## AlCrNi2C (P4/mmm)
DFT-PBEsol results
aggregate shear-wave velocity VS: 4.066 km/s
ΘD (elastic): 614.6 K

## orthorhombic Co3Ir3Al5Ge (Cmm2)
DFT-r2SCAN results
calculated density: 10.60 g/cm^3
avg. NN distance rNN: 2.484 Å
lattice parameter a: 4.132 Å
cell length b: 12.39 Å
c lattice constant: 5.881 Å
average nearest-neighbor distance at the 14-coordinate Ir site: 2.738 Å

## cubic K2VBr6 (Fm-3m), ISPIN = 1
optB88-vdW results
remark: doubtful: it includes the strain energy of another functional's geometry
relative energy vs. FM start: 220.6 meV per V atom

## MoCo3Si4 (R3), -1% biaxial strain in the (0001) plane
OFR2 results
theoretical band gap: 0.00 eV

## monoclinic K6Fe2O5 (Cm)
DFT-r2SCAN results
formation enthalpy: -1.49 eV/atom

## tetragonal RuIn3 (P42/mnm), -1.6% uniaxial strain parallel to [100]
DFT-HSE06 results
mean atomic volume: 22.2 Å³/atom

## orthorhombic SrO2 (Pnma), (010)-plane biaxial strain: +1.5%, cell clamped out of plane
DFT-PBEsol results
avg. NN distance rNN: 1.835 Å
shortest center-to-vertex distance in the Sr coordination polyhedron: 2.525 Å
longest Sr–X distance (X = first-shell neighbor): 2.549 Å

## monoclinic Tl4AsP3S8Se8 (C2)
DFT-PBEsol results
remark: doubtful
electron effective mass m*: 0.17 m₀

## rhombohedral NiGaF6 (R-3), ferromagnetically ordered
DFT-PBEsol results
formation enthalpy: -2.02 eV/atom

## monoclinic SrAuO2 (C2/m), -1.5% uniaxial strain parallel to [010]
DFT-r2SCAN results
strain-induced change in total energy: 1.879 meV atom⁻¹
σ (uniaxial, tension positive): -2.358 GPa

## trigonal Bi2Te3 (P-3m1), -1% isotropic strain within the (0001) plane
mBEEF results
harmonic average of the effective mass of holes over crystal directions: 0.419 m₀
expt.: unstrained Bi2Te3 (R-3m): hole mass = 0.2 m_e (300 K)

## monoclinic C4H9Cl2F3O3PTeSb (P21/c)
rVV10 results
electron effective mass m*: 1.40 m₀